DFT results

## (100)-oriented Cs2HfCl4Br2 surface (C2/m), 6.4 Å film
TM results
valence band maximum below the vacuum level: 6.01 eV